DFT results

DFT (r2SCAN) gives TaTiMo4 (P-3m1) a resistivity at 300 K of 10 μΩ cm.

DFT (r2SCAN) gives PtRhSi (F-43m) a resistivity at 300 K of 3 μΩ cm.

DFT (r2SCAN) gives Sc3AuGa3Si2 (P-62m) a resistivity at 300 K of 80 μΩ cm.

DFT-PBEsol gives B1 ZrN (-1.6% biaxial strain in the (110) plane) a resistivity at 300 K of 10 μΩ cm. In the lab, unstrained ZrN (NaCl type, Fm-3m) shows a resistivity of 13.6 μΩ cm (298 K).

DFT (r2SCAN) predicts that BaPtSi3 (I4mm) has a resistivity at 300 K of 27 μΩ cm.

DFT (r2SCAN) gives LaGa6Si (P4/mmm) a resistivity at 300 K of 24 μΩ cm.

DFT-PBEsol gives MoTi5C4Si2 (P3m1) a resistivity at 300 K of 23 μΩ cm.

DFT (r2SCAN) predicts that Sc2Zn (I4/mmm) (on the lattice of Hf2Zn) has a resistivity at 300 K of 75 μΩ cm.

DFT (r2SCAN) gives antiperovskite SnY3C a resistivity at 300 K of 33 μΩ cm.

DFT (r2SCAN) predicts that WRuNi2 (I-4m2) has a resistivity at 300 K of 19 μΩ cm.

DFT-PBEsol gives Ca2Pt3Si (R-3m) a resistivity at 300 K of 21 μΩ cm.

DFT (r2SCAN) predicts that Sc2ZnAl (Pmma) has a resistivity at 300 K of 32 μΩ cm.

DFT-PBEsol gives BaCd2 (Fd-3m) a resistivity at 300 K of 93 μΩ cm.

DFT-PBEsol gives CsCl-type ZrZn (remark: doubtful) a resistivity at 300 K of 30 μΩ cm.

DFT-PBEsol predicts that Hf2InC (R3m) has a resistivity at 300 K of 12 μΩ cm. In experiments on Hf2InC (211 MAX phase, P63/mmc), the resistivity is 55 μΩ cm (300 K).

DFT-PBEsol predicts that TaTiW4Mo2 (P-4m2) has a resistivity at 300 K of 5 μΩ cm.

DFT-PBEsol gives Cu3Al5 (Cmm2) a resistivity at 300 K of 6 μΩ cm.

DFT (r2SCAN) predicts that TaCu2Al (P4/mmm) (remark: doubtful) has a resistivity at 300 K of 29 μΩ cm.

DFT-PBEsol gives MgZr2C (R-3m) a resistivity at 300 K of 20 μΩ cm.

DFT (r2SCAN) gives W2N (Pnnm) (on the lattice of Nb2N) a resistivity at 300 K of 67 μΩ cm. Measurements on unstrained W2N (β, Fm-3m) find a resistivity of 71 μΩ cm (298 K).

DFT-PBEsol gives YZnP (P-6m2) (on the lattice of YCuP) (remark: doubtful) a resistivity at 300 K of 38 μΩ cm.

DFT (r2SCAN) predicts that Pd7In (Fm-3m) has a resistivity at 300 K of 16 μΩ cm.

DFT-PBEsol gives Pd5AgSi (P4/mmm) a resistivity at 300 K of 6 μΩ cm.

DFT (r2SCAN) gives LaPd2Al (R-3m) a resistivity at 300 K of 17 μΩ cm.

DFT-PBEsol gives TaTi2Ru (P4/mmm) (on the lattice of ZrTi2Ru) a resistivity at 300 K of 32 μΩ cm.

DFT (r2SCAN) gives Ta2NbSi2 (P4/mbm) a resistivity at 300 K of 45 μΩ cm.

DFT (r2SCAN) gives RhCu2Al4 (I4/mmm) a resistivity at 300 K of 12 μΩ cm.

DFT-PBEsol predicts that Ba2Au2SnAs (P-6m2) has a resistivity at 300 K of 121 μΩ cm.

DFT (r2SCAN) predicts that Sc3Cu4Si2 (P-62m) has a resistivity at 300 K of 21 μΩ cm.

DFT (r2SCAN) predicts that Ta3Mo5 (P4/mmm) has a resistivity at 300 K of 5 μΩ cm.

DFT-PBEsol gives VHf2NbC4 (Cmmm) (on the lattice of VTa2NbC4) a resistivity at 300 K of 30 μΩ cm.

DFT (r2SCAN) predicts that AgPd (P4/mmm) (3 + 3 superlattice) has a resistivity at 300 K of 9 μΩ cm.